Computed values

PBEsol on rescaled r2SCAN geometries run on titanium trialuminide (I4/mmm), tetragonal D0_22-ordered, space group I4/mmm (No. 139) (remark: not checked against measurements) finished: area-normalized bulk ballistic conductance G_bal/A along [110] at 300 K = 0.490 ×10¹⁵ S/m²
RPBE on rescaled r2SCAN geometries run on tungsten disilicide (I4/mmm) (remark: not checked against measurements) finished: area-normalized bulk ballistic conductance G_bal/A along [1-1-1] at 300 K = 0.159 ×10¹⁵ S/m²